FeZr$_6$Se$_2$ (Pnnm); r2SCAN; Fermi-level DOS projected onto Zr 4d orbitals (per eV per Zr atom) 0.79; Fermi-level DOS projected onto Fe 3d orbitals (per eV per Fe atom) 0.63; Fermi-level DOS projected onto Se 4p orbitals (per eV per Se atom) 0.062
Cu$_3$Ta$_3$N (Fd$\bar{3}$m); r2SCAN; Fermi-level DOS projected onto Ta 5d orbitals (per eV per Ta atom) 0.78; Fermi-level DOS projected onto Cu 3d orbitals (per eV per Cu atom) 0.17; Fermi-level DOS projected onto N 2p orbitals (per eV per N atom) 0.083
SnRuCoTi (F$\bar{4}$3m); r2SCAN; Fermi-level DOS projected onto Ti 3d orbitals (per eV per Ti atom) 0.47; Fermi-level DOS projected onto Co 3d orbitals (per eV per Co atom) 0.32; Fermi-level DOS projected onto Ru 4d orbitals (per eV per Ru atom) 0.37; Fermi-level DOS projected onto Sn 5s orbitals (per eV per Sn atom) 0.014; Fermi-level DOS projected onto Sn 5p orbitals (per eV per Sn atom) 0.19
Ba$_4$Si$_{23}$ (Pm$\bar{3}$n); r2SCAN; Fermi-level DOS projected onto Ba 5d orbitals (per eV per Ba atom) 1.03; Fermi-level DOS projected onto Si 3p orbitals (per eV per Si atom) 0.36
Sc3Sn4 (Cmcm); r2SCAN; Fermi-level DOS projected onto Sc 3d orbitals (per eV per Sc atom) 0.61; Fermi-level DOS projected onto Sn 5s orbitals (per eV per Sn atom) 0.019; Fermi-level DOS projected onto Sn 5p orbitals (per eV per Sn atom) 0.18
Cr$_2$La$_3$N$_6$ (I4/mmm); r2SCAN; Fermi-level DOS projected onto La 5d orbitals (per eV per La atom) 0.11; Fermi-level DOS projected onto La 4f orbitals (per eV per La atom) 0.046; Fermi-level DOS projected onto Cr 3d orbitals (per eV per Cr atom) 1.06; Fermi-level DOS projected onto N 2p orbitals (per eV per N atom) 0.22
Al$_3$Y$_2$Si$_4$ (Cmce); r2SCAN; Fermi-level DOS projected onto Y 4d orbitals (per eV per Y atom) 0.38; Fermi-level DOS projected onto Al 3p orbitals (per eV per Al atom) 0.14; Fermi-level DOS projected onto Si 3p orbitals (per eV per Si atom) 0.17
SrFe3Ge2 (P63/mmc); r2SCAN; Fermi-level DOS projected onto Sr 4d orbitals (per eV per Sr atom) 0.37; Fermi-level DOS projected onto Fe 3d orbitals (per eV per Fe atom) 0.74; Fermi-level DOS projected onto Ge 4s orbitals (per eV per Ge atom) 0.022; Fermi-level DOS projected onto Ge 4p orbitals (per eV per Ge atom) 0.22